GGA-PBE run on CuAl6 (space group C2/m, #12), neutral missing copper atom (VCu), 35-atom supercell finished: mean density of states in a window of roughly ±0.4 eV centred on E_F = 0.400 states/eV per atom
GGA-PBEsol run on IrPt2PdSi4 (space group Pm, #6) finished: mean density of states in a window of roughly ±0.4 eV centred on E_F = 0.245 states/eV per atom
GGA-PBE run on delta-MoN (space group P6_3mc, #186), neutral missing nitrogen atom (VN) (site 2 of 2), 32-atom supercell finished: mean density of states in a window of roughly ±0.4 eV centred on E_F = 0.442 states/eV per atom
GGA-PBE run on hexagonal Fe2P, phosphorus-site arsenic (AsP) (site 2 of 2), 1 in every 9 substituted finished: mean density of states in a window of roughly ±0.4 eV centred on E_F = 0.921 states/eV per atom, spin polarisation near the Fermi level = -50.18 %, total magnetization of the cell = 26.25 μ_B, maximum local spin moment = 2.214 μ_B
GGA-PBE run on ordered Hf0.5Zr0.5NbO4 (space group P422, #89) (remark: doubtful) finished: mean density of states in a window of roughly ±0.4 eV centred on E_F = 0.537 states/eV per atom
GGA-PBEsol run on α-Ta, neutral interstitial carbon atom (C_i), 32-atom supercell finished: mean density of states in a window of roughly ±0.4 eV centred on E_F = 1.102 states/eV per atom
GGA-PBE run on Pd (space group Fm-3m) (remark: doubtful) finished: mean density of states in a window of roughly ±0.4 eV centred on E_F = 1.572 states/eV per atom
rev-vdW-DF2 run on BeCo (space group Pm-3m) finished: mean density of states in a window of roughly ±0.4 eV centred on E_F = 0.908 states/eV per atom, spin polarisation near the Fermi level = -35.92 %, maximum local spin moment = 0.355 μ_B
GGA-PBEsol run on Nb4WCN4 (space group P3m1, #156), nitrogen-site phosphorus (PN) (site 2 of 4), 1 in every 16 substituted finished: mean density of states in a window of roughly ±0.4 eV centred on E_F = 0.235 states/eV per atom
LDA run on CaAl2Si2 (space group P-3m1, #164), neutral missing silicon atom (VSi), biaxially strained by +1% in the (0001) plane, cell of 30 atoms finished: mean density of states in a window of roughly ±0.4 eV centred on E_F = 0.226 states/eV per atom
LDA run on TaMoS2Se2 (space group P3m1, #156), neutral missing sulfur atom (VS) (next to 3 Ta), 24-atom supercell (remark: doubtful) finished: mean density of states in a window of roughly ±0.4 eV centred on E_F = 0.327 states/eV per atom
LDA run on ordered ZrSe0.5Te1.5 (space group P3m1, #156) finished: mean density of states in a window of roughly ±0.4 eV centred on E_F = 0.313 states/eV per atom
LDA run on MgZrInC (space group P-6m2, #187), carbon-site oxygen (OC), 1 in every 8 substituted (remark: doubtful: the cell isn't fully relaxed) finished: mean density of states in a window of roughly ±0.4 eV centred on E_F = 0.278 states/eV per atom
AM05 run on hexagonal antiperovskite LiBa3N finished: mean density of states in a window of roughly ±0.4 eV centred on E_F = 0.690 states/eV per atom
r²SCAN run on TaNb2W4Al (space group P4/mmm, #123), neutral antisite tantalum on the tungsten sublattice (TaW), 32-atom supercell finished: mean density of states in a window of roughly ±0.4 eV centred on E_F = 0.787 states/eV per atom
GGA-PBE run on ScLiSn (space group F-43m, #216), neutral antisite tin on the scandium sublattice (SnSc), 24-atom supercell finished: mean density of states in a window of roughly ±0.4 eV centred on E_F = 0.291 states/eV per atom